Relaxed structures from a DFT study of Rh on Ti's site in SrTiO3 (I4/mcm)

They can include metastable forms, forms that only their symmetry keeps from distorting, and reference structures, such as a clean host or a free molecule. Many lattices were held, and may come from another functional. Learned potentials proposed many of the starting structures, and made any amorphous part.

A supercell with the defect (78 O, 1 Rh, 26 Sr and 25 Ti atoms, net moment 1 μB), relaxed in HSE06:
130
Lattice="11.0356 -5.5178 0 8.2767 8.2767 3.913 -2.7588 2.759 11.7386" pbc="T T T"
Sr 11.063 -2.766 1.932
Sr 2.783 -0.007 1.924
Sr 8.318 -0.001 1.935
Sr 5.553 2.752 1.927
O 8.265 -2.73 1.997
O 5.481 -0.055 1.994
O 11.002 -0.054 1.995
O 2.752 2.801 1.999
O 9.569 -4.207 3.928
Ti 8.342 -2.762 3.895
Ti 5.581 0.001 3.873
Ti 11.101 -0.001 3.872
O 4.045 1.318 3.919
O 9.564 1.314 3.92
O 15.091 1.315 3.92
O 1.297 1.449 3.923
O 6.801 1.443 3.907
O 12.326 1.439 3.905
Ti 2.801 2.737 3.869
Ti 8.34 2.753 3.867
Ti 13.859 2.754 3.869
Ti 5.551 5.485 3.869
Ti 11.097 5.515 3.873
O 9.567 6.816 3.909
O 6.809 6.961 3.896
Rh 8.28 8.271 3.925
O 4.175 -1.453 3.989
O 9.697 -1.452 3.984
O 6.934 -1.312 3.966
O 12.462 -1.311 3.967
O 4.193 4.078 3.987
O 9.695 4.067 3.985
O 15.221 4.057 3.984
O 6.941 4.214 3.971
O 12.453 4.206 3.964
Sr 2.804 -0.002 5.848
Sr 8.322 -0.01 5.849
Sr 13.833 -0.003 5.846
Sr 5.559 2.75 5.847
Sr 11.083 2.755 5.845
Sr 8.319 5.513 5.844
O 8.241 -2.804 5.901
Sr 11.067 -2.757 5.858
O 5.496 0.046 5.904
O 11.03 0.041 5.901
O 2.734 2.725 5.909
O 8.24 2.713 5.908
O 13.764 2.712 5.904
Sr 16.587 2.762 5.853
O 11.027 5.546 5.909
Sr 13.838 5.518 5.851
O 5.505 5.56 5.911
O 8.262 8.231 5.93
Ti 8.339 -2.747 7.826
O 6.799 -1.448 7.816
O 9.57 -1.318 7.798
Ti 5.582 0.004 7.789
Ti 11.098 -0.002 7.785
Ti 2.818 2.767 7.783
Ti 8.34 2.761 7.781
Ti 13.855 2.762 7.785
O 1.284 4.065 7.839
O 6.802 4.07 7.837
O 12.324 4.067 7.834
O 4.044 4.199 7.832
O 9.56 4.195 7.826
O 15.082 4.194 7.824
Ti 5.578 5.516 7.783
Ti 11.1 5.518 7.785
Ti 8.332 8.27 7.806
O 1.418 1.301 7.889
O 6.932 1.306 7.899
O 12.454 1.305 7.885
O 4.171 1.442 7.88
O 9.693 1.442 7.878
O 15.214 1.443 7.883
O 6.939 6.826 7.902
O 9.701 6.957 7.887
O 8.278 -2.728 9.754
Sr 2.797 0.005 9.755
O 5.476 -0.048 9.814
Sr 8.312 -0.016 9.774
O 11.008 -0.041 9.81
Sr 0.006 2.761 9.781
O 2.744 2.787 9.825
Sr 5.556 2.763 9.757
O 8.261 2.79 9.823
Sr 11.078 2.76 9.753
O 13.769 2.784 9.817
Sr 2.794 5.528 9.755
O 5.483 5.465 9.824
Sr 8.32 5.519 9.76
O 11.005 5.457 9.822
Sr 13.847 5.519 9.762
Sr 5.559 8.291 9.767
O 8.275 8.302 9.806
Ti 5.542 0.03 11.703
Ti 11.077 0.019 11.694
O 4.056 1.294 11.747
O 1.284 1.43 11.737
O 6.807 1.42 11.738
O 12.313 1.419 11.73
Ti 2.799 2.782 11.696
Ti 8.328 2.771 11.697
Ti 13.854 2.768 11.698
Ti 5.571 5.534 11.694
Ti 11.096 5.529 11.694
O 4.041 6.815 11.746
O 9.566 6.817 11.739
O 6.805 6.946 11.733
O 12.322 6.948 11.732
Ti 8.338 8.286 11.707
O 9.705 -1.46 11.796
O 6.946 -1.323 11.777
O 9.561 1.293 11.751
O 4.172 4.053 11.815
O 9.692 4.054 11.813
O 15.205 4.051 11.787
O 1.414 4.184 11.794
O 6.931 4.187 11.798
O 12.451 4.188 11.8
O 6.944 9.703 11.761
O 13.758 2.7 13.727
Sr 11.071 2.759 13.666
Sr 8.32 5.518 13.666
Sr 13.843 5.523 13.677
O 5.502 5.556 13.734
O 11.022 5.555 13.733
O 8.252 8.218 13.719
Sr 5.557 8.295 13.683
